Calculated properties

Crystal & Space group & Case & Method & Remark & Result \\
\hline
initially bare TiN(100), after adding 8.4 Cl per nm² & - & one impact of a neutral 50 eV Ar atom, incident along the normal, aimed at a point 0.1 Å from the highest atom, which is Cl, on a line that passes 0.10 Å from Cl 2.2 Å above the top and 0.10 Å from Ti at the top, slab at 0 K, depths below the host's highest atom, negative above it & r2SCAN molecular dynamics & one trajectory, not a mean & kinetic energy of the projectile (at 0.8 fs) 50.02 eV; kinetic energy of the projectile (at 5 fs) 49.92 eV; kinetic energy of the projectile (at 9.2 fs) 48.82 eV; kinetic energy of the projectile (at 13.5 fs) 41.74 eV; kinetic energy of the projectile (at 18.7 fs) 14.98 eV; kinetic energy of the projectile (at 20 fs) 8.27 eV \\
hydrogen-terminated diamond(100) (2×1), a single H on every dimer atom, after 1.0 HF per nm² have adsorbed & - & surface unit cell of 1.01 nm² & r2SCAN+rVV10 & a rebuilt layer, which a real surface needn't reach; this method missed its lab check on level shifts & shift of the vacuum level from the unmodified surface (against the potential deep in the slab) 0.25 eV \\
benzenamine adsorbed on clean GaSb(110) & - & coverage 0.63 × 10¹⁴ cm⁻², molecular state & ωB97M-V//r2SCAN+rVV10 & the same calculation in r2SCAN+rVV10 missed its lab check & adsorption energy (negative if bound) -1.33 eV \\
rutile stannic oxide & P4$_{2}$/mnm & tantalum on the tin site, defect charge of +1 & PBEsol (partly with r2SCAN force constants) + T-matrix & not checked against measurements; the defect's scattering is probably a little low; a charged defect's resonance can depend on the cell's size & lowest resonant phonon-scattering frequency (sharp or broad, from the scattering phase shifts) 2.2 THz \\
Zn-Sn co-doped wurtzite GaN with 12.5% Zn and 12.5% Sn on the cation sites & - & zero stress, single Ga$_{36}$Zn$_{6}$Sn$_{6}$N$_{48}$ SQS, lowest-energy unconstrained switching path found, 48 f.u. reversed & LDA & not checked against measurements & switching barrier 107.9 meV per formula unit \\
a-SiO$_{2}$ (1 OH per 6 Si, Si$_{36}$O$_{75}$H$_{6}$ supercell) & - & reaction Si-OH + CH3OH → Si-OCH3 + H2O of one molecule with one Si-OH bond, single typical site, bond length 1.61 Å, target Si coordination: 4 O, leaving O coordination: 1 H and 1 Si, angle to the bond at O: 123° & PBE0-D3(BJ) on r2SCAN+rVV10 geometries & barely checked against measurements; the glass is a bond-switching model; probably about 0.2 eV too low, to judge by coupled cluster on molecules & transition-state energy (relative to the free gas and the empty glass) 1.14 eV \\
a Ge dangling bond (backed by two Si and one Ge) near the interface of SiO2 on relaxed Si0.25Ge0.75(001) & - & 0.9 Å into the Si0.25Ge0.75 from interface 1, total charge 0, reaction: Ge-H → H in one of that atom's back bonds & HISS & one path at one site in one model; the same calculation in HSE06 missed its lab check & forward barrier 1.80 eV \\
substitutional P on an In site near the Al$_{2}$O$_{3}$/InP(001) interface with In-terminated InP & - & d = 3.0 Å from interface 1 on the InP side, upper InP (001) face with cation termination contacting Al$_{2}$O$_{3}$, 4×P coordination & HSE06 & one site in one model; includes a wider rearrangement of the stack; not converged with the cell's size; this method missed its lab check & effective correlation energy U (charge +1) -0.79 eV \\
Rh(111) with no preadsorbed species & - & band of the in-plane vibration of H bonded to three Rh (the higher in wavenumber of 2 such; one mode per cell) at the reacting site before the step Br* + H* → HBr (earlier: HBr dissociates at a bond to H), 1.0 nm² supercell & PBEsol & not checked against measurements & infrared intensity (per cell, field normal to the surface) 0.0 km/mol \\
otherwise clean germanium (001)-(2×1) surface & - & reaction PHC(CH3)3* → PC(CH3)3* + H* (decomposition of an adsorbed fragment; the group's H moves to a surface Ge atom that is three or more bonds from its site, and its P atom bonds to a surface Ge atom that is two bonds from its site) at the two atoms of one dimer (Ge-PHC(CH3)3 and Ge-H), surface cell area 2.56 nm² & r2SCAN+rVV10 & not checked against measurements & reaction energy 0.21 eV; reaction energy (to the product, at the best site found) 0.08 eV \\
silicon dangling bond with two Si neighbors and one O neighbor, near the interface between Si(001) and HfO$_{2}$ & - & 0.6 Å into the Si from interface 2, the lower (001) face of Si against HfO2, total charge 0, reaction: Si-H + HF → Si-F + H2 & HSE06 + transition-state theory with a kT/h prefactor & one path at one site in one model; not checked against measurements & log10 of the zero-point-corrected forward rate per second (at 125 °C) -0.3; log10 of the zero-point-corrected forward rate per second (at 400 °C) 5.4; log10 of the zero-point-corrected reverse rate per second (at 125 °C) -16.6; log10 of the zero-point-corrected reverse rate per second (at 400 °C) -4.3 \\
amorphous InGaZnO4 with 6.9 OH per nm² & - & band of the Ga-O stretch of OH bonded to Ga (one mode per cell) at the reacting site before the step O-AlCl2* + H2O → O-AlCl(OH)* + HCl (earlier: AlCl3 monomer binds at O-H and loses Cl as HCl), 1.2 nm² cell & PBEsol & not checked against measurements; one small patch, and a learned potential made the glass; rough, from few k-points & infrared intensity (per cell, summed over both in-plane directions) 220 km/mol \\
gas-phase reaction Al(CH$_{3}$CH(CH$_{3}$)O)(CH$_{3}$)$_{2}$ + CH$_{3}$CH$_{2}$OH → Al(CH$_{3}$CH$_{2}$O)(CH$_{3}$)$_{2}$ + CH$_{3}$CH(CH$_{3}$)OH & - & - & ωB97X-D3(BJ) & - & reaction entropy at 298 K and 1 bar 3.4 J/(mol K); zero-point contribution to the reaction enthalpy 0.6 kJ/mol \\
gas-phase reaction Ni(CH$_{2}$CHCH$_{2}$)$_{2}$ + HBr → Ni(CH$_{2}$CHCH$_{2}$)Br + CH$_{3}$CHCH$_{2}$ & - & - & transition-state theory with Eckart tunneling on ωB97M-V//ωB97X-D3(BJ) & this method missed its lab check on rates & log10 of the reaction probability per collision (100 °C, high-pressure limit) -7.6; log10 of the reaction probability per collision (200 °C, high-pressure limit) -6.8; log10 of the reaction probability per collision (300 °C, high-pressure limit) -6.2; log10 of the reaction probability per collision (400 °C, high-pressure limit) -5.8 \\
gaseous As(NEt2)2(OH)⁺ & - & doublet, cation of: bis(diethylamino)(hydroxy)arsine & ωB97X-D3(BJ) & - & Hirshfeld charge on the As atom 0.47 e; least positive Hirshfeld charge on one diethylamido ligand 0.11 e; most positive Hirshfeld charge on one diethylamido ligand 0.49 e; Hirshfeld charge on the hydroxo ligand -0.06 e; Hirshfeld spin population on the As atom 0.02; lowest Hirshfeld spin population on one diethylamido ligand 0.05 \\
hafnium dioxide & Pca2$_{1}$ & complex of zirconium on the hafnium site and zirconium on the hafnium site, charge -1, spin 1/2, about C1 symmetry, nucleus: Hf with 7 O at 2.04 to 2.27 Å, 3.52 Å from the atom with the most spin & r2SCAN on HSE06 geometries & the electron may be partly the host's own & net spin on the atom (in its Voronoi cell) 0.002 electrons \\